DFT results

* Si(111) with a Ti5Si3 overlayer: r²SCAN specific interfacial energy 1.16 J m⁻²
* R-3m CdCl2(0001) on Ibam SiS2(110): r2SCAN+rVV10 work of separation W_sep 0.125 J m⁻², minimum interfacial distance 3.28 Å, interface dipole (ID) 0.0263 eV
* film of hexagonal Hf(0001) on rhombohedral Al2O3(0001): r2SCAN+rVV10 (remark: this method failed a lab check: work of separation) work of separation W_sep 1.73 J m⁻²
* RuC3O3Br2 (C2/m): r2SCAN+rVV10 G 6 GPa, Young's modulus 15 GPa